{"formula": "gaseous ZrCl3(O2CH)", "case": "name: trichloro(formato)zirconium", "xc": "binary-encounter-Bethe (BEB) theory on Hartree-Fock orbitals with an ωB97M-V threshold", "remark": "not checked against measurements; Hartree-Fock's electronic state may differ from DFT's", "ionization rate constant Kiz for Maxwellian electrons at Te = 2 eV [m³/s]": 1.7e-16, "ionization rate constant Kiz for Maxwellian electrons at Te = 3 eV [m³/s]": 2e-15, "ionization rate constant Kiz for Maxwellian electrons at Te = 5 eV [m³/s]": 1.6e-14, "ionization rate constant Kiz for Maxwellian electrons at Te = 10 eV [m³/s]": 9.8e-14}
{"formula": "gaseous SiH3F", "case": "name: fluorosilane", "xc": "binary-encounter-Bethe (BEB) theory on Hartree-Fock orbitals with an ωB97M-V threshold", "remark": "not checked against measurements", "ionization rate constant Kiz for Maxwellian electrons at Te = 2 eV [m³/s]": 5.3e-17, "ionization rate constant Kiz for Maxwellian electrons at Te = 3 eV [m³/s]": 6e-16, "ionization rate constant Kiz for Maxwellian electrons at Te = 5 eV [m³/s]": 4.9e-15, "ionization rate constant Kiz for Maxwellian electrons at Te = 10 eV [m³/s]": 3e-14}